Simulation summary

Crystal; System; Method; Remark; Height of N above the clean surface's top atoms [Å]; Distance from N to the nearest Si [Å]; Distance from N to the nearest Ti [Å]; Bader charge of N [e]
subsurface interstitial N under the Si-terminated C54-TiSi2(111) surface; axes a < b < c, 1.5 N atoms/nm², most stable site 2.15 to 4.3 Å deep; rev-vdW-DF2; the clean surface is partly reconstructed; -3.27; 1.84; 1.98; -2.12